DFT results

A Ga atom (neighbours O at 1.83, 1.83 and 1.85 Å; nearest metal Zn at 3.03 Å; 1.85 Å from the defect) with the most spin in its sphere at an O vacancy (charge +1; the missing O was bonded to 1 In, 1 Ga and 1 Zn; nearest metals Ga at 1.9 Å, Zn at 2.3 Å, In at 2.5 Å, Zn at 3.2 Å and In at 3.4 Å) in amorphous InGaZnO4 was studied in r2SCAN (remark: a learned potential made the glass; it may ionize in a larger cell; this form is never the stable one in HSE06), where its s-projected atomic spin population (PAW sphere) equals 0.095 electrons, its atomic p spin population (PAW sphere) equals 0.094 electrons and its d component of the site-projected spin magnetisation (PAW sphere) equals 0.006 electrons.